Calculated properties

formula	symmetry	case	method	remark	lowest optical phonon at the zone centre (negative if imaginary) [cm⁻¹]
Ba2RuAlO6	Fm-3m, cubic	+3% shear deformation between [110] and [001]	SevenNet-l3i5 (machine-learned potential)	not the ground state	126.5
vacancy-ordered double perovskite Rb2HfCl6	Fm-3m	-	r²SCAN	-	23.99
Sc2AlHg	Fm-3m, cubic	keeping the Sc2AlIn lattice	PET-OMat-S (machine-learned potential)	-	107.0
PdPtNi2GeSi	P4mm	-0.8% uniaxial strain along [110]	PBEsol	-	93.47
Y3Rh2Ag	P4/mmm, tetragonal	+1.5% biaxial strain in (001), no Poisson relaxation	PET-OMAD-S (machine-learned potential)	-	54.70
Mn2CoSn	F-43m, cubic	uniaxial strain ∥ [111]: -2.4%	PBEsol	doubtful	192.3
Lu2Al2GaN5	R-3m, rhombohedral	-	SevenNet-l3i5 (machine-learned potential)	-	59.25
Cd4SbAsI2	I-4, tetragonal	-	r²SCAN	-	25.32
PtCoO2	R-3m	-1.2% biaxial strain in the (0001) plane	HSE06	-	171.1
Na4OBrI	I4mm, tetragonal	-	PBEsol	-	57.00
ordered Zn0.5Hg0.5Se	Cm, monoclinic	-	PBEsol	-	19.32
KNaCu2Se2	P-3m1, trigonal	-	PBEsol+D3(BJ)	-	61.33